DFT results

[GGA-PBE] monoclinic WO3 (P2_1/c, no. 14), -1.6% [100] uniaxial strain (remark: doubtful): CBM effective mass = 0.52 m_0; vs observed: unstrained WO3 (P21/c): electron mass 0.9 m_e (298 K, approximate value)
[GGA-PBE] Zn5S3Te2 (I-4m2, no. 119): CBM effective mass = 0.12 m_0